{"compound": "Cs4CuNi3As4", "space_group": "P1", "method": "r²SCAN+rVV10", "remark": "doubtful: it includes the strain energy of another functional's geometry", "energy of mixing from CsCuAs and CsNiAs in the C2/m structure [meV/atom]": 1.373}